Computed values

According to r²SCAN+rVV10+SOC, an atomically thin sheet of SnPtS<sub>2</sub>Se<sub>2</sub> in C2/m, monoclinic (2L) has a calculated smallest direct gap of 1.108 eV.
According to PBEsol+D3(BJ), the (0001) surface of hcp Cd in P63/mmc (15.9 Å film) (remark: doubtful: it includes the strain energy of another functional's geometry) has a surface energy of 0.82 J/m2. In the lab, Cd (phase not stated) shows a mean surface energy of 0.67 J/m² (573 K).